DFT results

crystal; space group; method; remark; energy of mixing from BaPtSb and SrPtSb in the P-6m2 structure [meV/atom]
rhombohedral Pt3Sr2BaSb3; R32; LDA+SOC; doubtful: it includes the strain energy of another functional's geometry; 11.53